First-principles data

SnKH3 (Cm, monoclinic); at 0 K, r2SCAN+rVV10; largest clamped Pockels coefficient r 12.66 pm/V; clamped n³r in the best direction 93.8 pm/V; largest clamped n³r over the permittivity along the field 13.64 pm/V
NbBa2O2F5 (Cc, monoclinic); at 0 K, r2SCAN; largest clamped Pockels coefficient r 11.21 pm/V; clamped n³r in the best direction 57.3 pm/V; largest clamped n³r over the permittivity along the field 3.26 pm/V